compound, system, method, density [g/cm3]
solid Y(C12H24N3)3 (C12H24N3 has SMILES CC(C)N=C([N-]C(C)C)N1CCCCC1), "hypothetical molecular crystal isostructural with its cerium counterpart, space group P1̄, 2 formula units per primitive cell", rev-vdW-DF2, 1.176